alpha-quartz SiO2 (space group P3221), S on O's site next to a vacancy of Si, charge +2 by r2SCAN -> Bader atomic charge at a single Si site (distance to defect centre: 3.4 Å) 3.23 e, Bader atomic charge at a single Si site (distance to defect centre: 3.5 Å) 3.23 e, Bader atomic charge at a single Si site (distance to defect centre: 3.9 Å) 3.22 e, Bader atomic charge at a single Si site (distance to defect centre: 4.3 Å) 3.23 e, Bader atomic charge at a single O site (distance to defect centre: 4.6 Å) -1.65 e, Bader atomic charge at a single Si site (distance to defect centre: 4.7 Å) 3.23 e
H–Si(100)(2×1) with one Si–H bond per dimer atom, Si atom (in Cl5Si2; bonded to 3 Cl and Si) of the adsorbed product of the step Si-H* + Si2Cl6 → Si-Si(SiCl3)Cl2* + HCl (SiCl3 = trichlorosilyl), coverage 0.85 per nm² by r²SCAN on r²SCAN+rVV10 geometries (remark: the product may have lower forms) -> Bader atomic charge q(Si) in the electronic ground state 2.08 e, Bader charge of Si with the core hole (hole charge included) 1.35 e, extra electrons in the adsorbate's Bader volumes with the core hole relative to the ground state (overestimate of charge transfer) 0.39